Calculated properties

Formula  Space group  Case  Theory  Remark  Result
reactant complex of the gas-phase protolysis Cu(dmap)2 + HN(CH3)2 → Cu(N(CH3)2)(dmap) + Hdmap  -  doublet; Hdmap: 1-dimethylamino-2-propanol, dmap: 1-dimethylamino-2-propoxide  ωB97X-D3(BJ)  -  r_H–O (bond formed during the reaction) 2.57 angstrom; MBO(H–O) for the bond formed during the reaction 0.00
polar orthorhombic (Pca21) Hf0.5Zr0.5O2 with Al on 6.25% of the cation sites and Cl on 3.12% of the anion sites  -  stress-free, one quasi-random Hf15Zr15Al2O62Cl2 cell  LDA  not checked against measurements  a-axis length 5.241 angstrom; lattice constant b 5.000 angstrom; lattice constant c 5.028 angstrom
NH2 adsorbed on Al/Co-terminated CoAl(110) precovered with 6.6 AlCl per nm²  -  0.91 nm² cell  rev-vdW-DF2  -  minimum adsorbate–surface N–Al distance 1.95 angstrom; minimum adsorbate–surface N–Co distance 2.00 angstrom; d(N–H) in the adsorbate 1.02 angstrom
diamond-cubic germanium  -  defect pair of a monovacancy and a substitutional arsenic impurity, at the measured lattice, charge -2, spin 1/2, about Cs symmetry, nucleus: Ge with 4 Ge at 2.46 to 2.53 Å, 2.53 Å from the atom with the most spin, mean of 2 alike  PBEsol on HSE06 geometries  probably depends on the cell's size; sensitive to the k-mesh  Voronoi atomic spin population ρ 0.052 electrons
CH3CH2OH* → CH2CH2OH* + H* on Rh(111) precovered with 3.0 PF3/nm²  -  simulation cell of 1.01 nm² in the surface plane  r²SCAN+rVV10//rev-vdW-DF2  the same calculation in rev-vdW-DF2 missed its lab check on clean surfaces' barriers; any barrier to entering the layer is left out; the slab's lower magnetic state isn't used  apparent activation barrier, referenced to the gas-phase reactant -0.48 eV
breaking of the Zr-O bond in a cluster model of ZrO2, Zr(OH)3-OZr(OH)3, on reaction with HF in the aqueous phase  -  no further explicit solvent waters, etchant at 1 M, metal binds the new group first  r²SCAN-D4/SMD//B3LYP-D4  this method missed its lab check; the change with temperature is unreliable; the metal has fewer neighbors than in many solids, so may react far more easily than its film; the metal may hold too few waters; ωB97M-V's barriers on metals are below measured ones; forms with a further bridge, which can be much lower, were left out  lg(k/s⁻¹) per bond from Eyring theory at 80 °C and c(etchant) = 1 mol/L 4.6
wurtzite ZnO  P63mc  vanadium (V, which isn't a vacancy) on Zn's site, charge +1, spin 1, about C3v symmetry, nucleus: O with 4 Zn at 1.97 to 2.01 Å, 3.15 Å from the atom with the most spin  PBEsol on HSE06 geometries  -  isotropic ¹⁷O hyperfine constant A_iso -1.92 MHz; ¹⁷O anisotropic HFCC A_aniso (A∥ = A_iso + 2A_aniso) -0.26 MHz; ¹⁷O nuclear quadrupole coupling e²Qq/h 0.17 MHz; Voronoi atomic spin population ρ 0.002 electrons
Br at the Σ3 (111)[1-10] symmetric tilt grain boundary in bcc Mo  -  most stable site, one solute atom per 0.69 nm²  r²SCAN  -  r_min(Br–Mo) measured from the solute 2.68 angstrom; Bader charge of solute Br -0.65 e; Br solute Voronoi volume 19.2 Å^3
HZO  Pc, no. 7  defect pair of substitutional carbon on the oxygen site and substitutional aluminum on the hafnium site, polar orthorhombic phase, Hf and Zr in alternate (001) planes, charge +3, at a 3-fold site of O, C1 symmetry, local vibrational mode: the 2nd highest of 3, an asymmetric O-C-O stretch  r²SCAN  -  kinetic energy distribution (KED) fraction for the C atom in the defect 0.67; fraction of the mode's kinetic energy on one O atom 1.30 Å from the defect C atom 0.25; fraction of the mode's kinetic energy on one O atom 1.29 Å from the defect C atom 0.07
a shorted capacitor of polar (Pca21) ZrO2 (001) between Pt(110) electrodes  -  8 cation planes thick, fcc Pt strained to fit the film, abrupt single-domain model, polarization counted from cubic fluorite, polarized from bottom to top, with one O moved from the film's outermost layer into the electrode at the bottom interface, one per 80 Å², neutral cell  PBEsol on r²SCAN+rVV10 geometries  the same calculation in r2SCAN+rVV10 missed its lab check; the electrode is strained by up to 5.3%; an electrode reconstructed; the defect may be spread over several sites  energy change on moving that oxygen atom into the electrode 3.19 eV
hydroxyl-covered anatase TiO2(001) with a terminal OH density of 4.7 × 10¹⁴ cm⁻²  -  O atom (in C6H18N3O3Ti; bonded to H and O; donating an H bond to O) of the adsorbed product of the step O-Ti(NMe2)3* + O3 → O-Ti(NMe2)2(NMeCH2-OOOH)* (earlier: Ti(NMe2)4 binds at O-H and loses NMe2 as HNMe2), adsorption density 0.78 nm⁻²  r²SCAN ΔSCF on r²SCAN+rVV10 geometries  not checked against measurements; the real surface's full reconstruction is left out; the product may have lower forms  initial-state contribution to the O 1s core-level shift relative to O bonded to O in gas-phase O3 -0.75 eV
a-GaZnO (Ga:Zn = 2:1)  -  O atom (neighbours Ga at 1.87 Å (which has 4 O), Ga at 1.87 Å (4 O), Zn at 1.92 Å (4 O); 3.9 Å from the defect) at an O vacancy (charge 0; the missing O was bonded to 3 Ga; nearest metals Ga at 1.4 Å, Ga at 2.2 Å, Ga at 2.8 Å, Zn at 3.3 Å and Ga at 3.3 Å)  LAK ΔSCF on r²SCAN geometries  not checked against measurements; a learned potential made the glass  oxygen 1s core-level binding energy minus its mean value in the film without defects 0.70 eV
a-GaZnO (Ga:Zn = 1:2)  -  O atom (bonded to 1 Ga and 2 Zn; 2.64 Å from the defect) at an O vacancy holding one H (charge +1; as H on metal; the missing O was bonded to 1 Ga and 2 Zn; nearest metals Ga at 1.7 Å, Zn at 2.0 Å, Zn at 2.1 Å, Ga at 3.0 Å and Zn at 3.4 Å)  LAK on r²SCAN geometries  such values missed their lab check; a learned potential made the glass; the sign means little, as η is near 1  electric quadrupole coupling constant C_Q of the O-17 nucleus -3.49 MHz
pristine m-ZrO2(001)  -  ordered monolayer of the phosphonic acid C10H6F17O3P (R-PO(OH)2 → RPO3H* + H*, R = 1H,1H,2H,2H-perfluorodecyl, H* on a surface anion), molecular coverage 1.86 nm⁻², 1 per periodic cell  optB88-vdW on rev-vdW-DF2 geometries  this kind of calculation missed its lab check; such changes were mostly too negative; the surface may rebuild to a lower form; protons moved, so the layer isn't quite the equation's product; includes a rearrangement of the surface; the reference surface relaxed to a lower form  work function change upon coating (vacuum level shift, no band bending) -0.59 eV
rhombohedral lanthanum aluminate  -  defect pair of a lanthanum vacancy and substitutional silicon on the aluminum site, C1 geometry, q = -2  r²SCAN  -  average Si–O bond length over 3 bonds to the defect Si 1.787 angstrom; net spin magnetic moment 0 Bohr magnetons
nickel monoaluminide  Pm-3m, no. 221  O at a vacancy of Ni near Ni on Al's site  PBEsol + defect scattering theory  not checked against measurements  specific residual resistivity (dilute limit) 15.4 μΩ cm per at.%
Si(100)-(2×1), with one F on each dimer atom  -  etch step Br(g) → Br (on its neighbour Si), with the surface's Si-Si parted (the first reaction of Br• near the Si-Si dimer bond of (*Si)2(*SiF)SiF), 1.18 nm² cell  RPBE//r²SCAN+rVV10  r2SCAN+rVV10 missed its lab check on barriers; a barrierless path may exist; a lower path may exist; another bond may react more easily; its electronic state is in doubt; other bonds change too; semilocal DFT tends to lower or remove radicals' barriers; the etchant has already bound at the start; the path was followed in a higher electronic state; the saddle covers only part of the step; the saddle may be that of another motion  reverse activation barrier, E_a,rev 0.15 eV
ferroelectric lithium niobate  R3c, no. 161  substitutional iron on the lithium site  r²SCAN with HSE06 band edges  less sure for a partly filled d or f shell; a lower state may be missing; an unsure finite-size correction; the carriers may be the host's own; a charge may not be stable; the host's gap is unsure; this method missed its lab check  (5+/7+) charge transition level above the VBM 0.49 eV; (5+/7+) charge transition level below the CBM 4.54 eV
Nb(OH)2Cl3 + H2O → Nb(OH)3Cl2 + HCl TS (protolysis, gas phase)  -  on the singlet potential energy surface  ωB97X-D3(BJ)  -  interatomic distance R(Nb-Cl) of the cleaving bond 2.88 angstrom; Mayer bond order of the scissile niobium–chlorine bond 0.40; interatomic distance R(H-O) of the cleaving bond 1.45 angstrom; Mayer bond order of the scissile hydrogen–oxygen bond 0.22; r(Nb–O) for the bond being formed 2.04 angstrom; Mayer's bond order for the nascent niobium-oxygen bond 0.74
the reaction BF3* → BF2* + F* on Ir(100)  -  -  rev-vdW-DF2  this method missed its lab check  energy barrier for the surface reaction from the adsorbed initial state 0.67 eV; apparent activation barrier, referenced to the gas-phase reactant 0.47 eV
Sc(C2H5)Br2 + Zn(C2H5)2 → Sc(C2H5)2Br + Zn(C2H5)Br (gas-phase ligand exchange)  -  -  ωB97X-D3(BJ)  -  d(Sc-Br) for the reacting bond of reactant 1 2.45 angstrom; MBO(Sc–Br) for the reacting bond in the first reactant 1.01; Sc partial charge in the first reactant (Hirshfeld scheme) 0.55 e; internuclear distance of the reacting Zn–C bond in the second reactant 1.96 angstrom; BO_Mayer(Zn–C) of the reacting bond in reactant 2 0.97; Hirshfeld charge on Zn in the second reactant 0.48 e
parallel-stacked bilayer BN sliding from the Ab Bc to the Ab Ca configuration  -  with -2% biaxial strain applied, stacking notation starts at the bottom, capitals mark anions  rev-vdW-DF2  not checked against measurements; this method probably binds layers somewhat too strongly  interlayer E_bind 20.53 meV/Å²; interlayer sliding barrier 3.83 meV per unit cell; area-normalized sliding barrier 0.731 meV/Å²
(110) facet of ZnF2  -  ligand transfer F* + AlCl3 → Cl* + AlFCl2, which hands Cl to a top Zn atom (originally bonded to 5 F), lateral cell area of 1.65 nm²  RPBE//r²SCAN+rVV10  not checked against measurements  adsorption energy E_ads prior to reaction, with negative values for exothermic adsorption -1.06 eV; reaction energy from the separated reactants to the separated products -0.29 eV
missing O atom with 2 F atoms added, near the boundary of amorphous Al2O3 on amorphous InGaZnO4  -  a-InGaZnO4 side of interface 2, d = 0.7 Å  HSE06  one site in one model; a lower structure may be missing; not checked against measurements  binding energy, positive = bound, referenced to 2 separate F interstitial atoms 6.3 Å into the amorphous InGaZnO4, at E_F = E_V(a-InGaZnO4) 5.44 eV; binding energy relative to 2 separated F interstitials 6.3 Å deep in amorphous InGaZnO4 (positive for binding), with the Fermi level at the a-InGaZnO4 midgap 2.82 eV